Simulation summary

formula & symmetry & case & theory & remark & result \\
\hline
TaNb$_{4}$CN$_{4}$ & I4mm & neutral N vacancy (VN) (site 4 of 4), supercell of 50 atoms & r²SCAN+SOC & doubtful: the average over energy may be far from the value at the Fermi level itself, and can even change the other way & N(E) within ~0.4 eV of E$_{F}$ 0.358 states/eV per atom \\
Ba$_{2}$Zn$_{4}$Ga$_{3}$Ge & C222 & Ga-site Hg (HgGa) (5-fold site), substitution level 1/9 & TM & doubtful: it includes the strain energy of another functional's geometry & energy of substitution 0.13 eV \\